| compound | space group | system | method | remark | result |
|---|---|---|---|---|---|
| 2×1-reconstructed Si(100) slab with both atoms of every dimer singly H-terminated | - | N atom (in N2, which has no bond to the surface; bonded to N; one of 2 alike) of reacted N2O (split into N2 (with no bond to the surface) and O (on Si)), coverage 0.85 per nm² | PBEsol ΔSCF on r2SCAN+rVV10 geometries | not checked against measurements; other products may be lower; less sure, as electrons probably drifted into a level that the hole pulls down; a charge-transfer final state, so the main line may lie higher | core-level N 1s binding-energy shift (relative to N bonded to N in gaseous N2O) -2.60 eV |
| V2N | P-31m, #162 | interstitial W atom | optB86b-vdW on r2SCAN geometries | not checked against measurements; it pushes an atom of V off its site | solution energy (against bulk W) 6.12 eV |
| magnesium- and zirconium-codoped wurtzite AlN, with 16.7% and 16.7% of cation sites occupied, respectively | - | (0001) film at 0% biaxial strain, one quasi-random Al32Mg8Zr8N48 cell | r2SCAN | the same calculation in r2SCAN+rVV10 missed its lab check | electromechanical coupling kt² 16.5 % |
| clean InP(110) | - | reaction Al (adatom) + In (top layer) → Al (top layer) + In (adatom) (incorporation of an adatom), 1.47 nm² cell | rev-vdW-DF2//r2SCAN+rVV10 | not checked against measurements | incorporation energy (negative if favourable) -1.09 eV |
| A-La2O3 | - | Gd replacing La | HSE06 | r2SCAN misplaces the host's 4f levels; the host's gap may be too narrow; the carriers may be the host's own | transition level above valence band (0/-1) 4.97 eV; transition level below conduction band (0/-1) 0.30 eV |
| hydroxylated α-Al2O3(0001), with 15.3 bridging OH per nm² | - | reaction O-H* + O-ZnEt* → (O)2Zn* + C2H6 (later ligand exchange; following O-H* + ZnEt2 → O-ZnEt* + C2H6; the grafted Zn is bonded to one O and two OH of the surface), 1.37 nm² cell | transition-state theory on HSE06-D3(BJ)//r2SCAN+rVV10 | r2SCAN+rVV10 missed its lab check on barriers | log10 of the rate constant of crossing the barrier in s⁻¹ (100 °C) -4.2; log10 of the rate constant of crossing the barrier in s⁻¹ (200 °C) -0.7; log10 of the rate constant of crossing the barrier in s⁻¹ (300 °C) 1.7; log10 of the rate constant of crossing the barrier in s⁻¹ (400 °C) 3.3 |
| electron-attachment-induced O2CH loss from gas-phase Mo(O2CH)2 giving Mo(O2CH)⁻ | - | - | r2SCAN-D4//ωB97X-D3(BJ) | not checked against measurements; a ground state's spin is unsure | thermochemical threshold energy at 0 K 4.06 eV |
| Y-for-Hf substitution in a monoclinic HfO2(010) stack with TiN(001) electrodes on both sides | - | 2.8 Å from the electrode's outer plane at interface 1, at a site bonded to 7 O, 9.4×10¹³ per cm² | LAK | one site in one model; only its sign was checked against measurements | shift of the electron barrier (positive if the effective work function rises) 0.26 eV |